formula; space group; case; theory; remark; result
ordered In₀.₅Ga₀.₂₅Al₀.₂₅N; No. 6; -; HSE06@PBE; -; calculated minimum direct energy gap 1.586 eV
SnPtS4; P-3m1; -; optB88-vdW; -; formation enthalpy -0.50 eV/atom
YGaO₃; No. 156; -; RPBE; doubtful: it relaxed to a cell whose proportions differ from the given one's by over 8%; "second-order elastic constant C13 8.19 GPa; second-order elastic constant C33 6.17 GPa; second-order elastic constant C44 10.94 GPa; polycrystalline Poisson's ratio ν (Hill average) 0.215; polycrystalline longitudinal sound velocity 3.905 km s⁻¹; polycrystalline transverse sound velocity 2.354 km s⁻¹"
HfSnSe4; P-4m2; at 1.5 GPa; GGA-PBEsol; -; mean atomic volume 23.8 Å³/atom